[MEAM (force field)] VPt4 intermetallic (I4/m, No. 87): elastic stiffness coefficient c44 = 123.5 GPa, Poisson's ratio (Voigt–Reuss–Hill average) = 0.337, aggregate compressional wave velocity VP = 4.704 km/s, transverse elastic wave velocity in the polycrystal = 2.335 km/s, Debye temperature from elastic wave velocities = 318.7 K
[PET-OMat-S (machine-learned potential)] Y6CoSb2 (P-62m): elastic stiffness coefficient c44 = 41.19 GPa, ω_max(Γ) of the simulation cell = 170.9 1/cm, Poisson's ratio (Voigt–Reuss–Hill average) = 0.275, aggregate compressional wave velocity VP = 4.161 km/s, transverse elastic wave velocity in the polycrystal = 2.319 km/s, Debye temperature from elastic wave velocities = 256.9 K
[PET-OMat-S (machine-learned potential)] Mg2Sc2Ag3 intermetallic (R-3m, No. 166): elastic stiffness coefficient c44 = 16.80 GPa, Poisson's ratio (Voigt–Reuss–Hill average) = 0.345, aggregate compressional wave velocity VP = 4.019 km/s, transverse elastic wave velocity in the polycrystal = 1.954 km/s, Debye temperature from elastic wave velocities = 236.6 K
[Stillinger-Weber (force field)] ordered Cd0.25Hg0.75Se (I-42m, No. 121): elastic stiffness coefficient c44 = 25.70 GPa, Poisson's ratio (Voigt–Reuss–Hill average) = 0.318, aggregate compressional wave velocity VP = 3.255 km/s, transverse elastic wave velocity in the polycrystal = 1.680 km/s, Debye temperature from elastic wave velocities = 184.4 K